crystal & symmetry & system & functional & remark & computed minimum direct band gap [eV] \\
\hline
NaRhSe2 & R-3m & (11-20) surface, 9.4 Å film & SCAN & doubtful: the gap is so narrow that the bands may be crossed or inverted & 0.293 \\
RhSeI & P21/m & sheet, 2L & HSE06+D3 & - & 1.951 \\